First-principles data

formula & space group & case & theory & calculated band gap [eV] & measured \\
\hline
Li3Ag8 & C2/m & - & r²SCAN & 0.00 & - \\
ZnTe & P-1 & - & GW (G0W0@r2SCAN) & 2.28 & ZnTe (cubic, F-43m): band gap = 2.26 eV (300 K) \\
TaRuCo2 & I4/mmm & (100) surface, 3.7 Å film & HSE & 0.00 & - \\
Pd4AuIn & C2/m & (100) facet, film thickness 16.8 Å & vdW-DF-C09 & 0.00 & - \\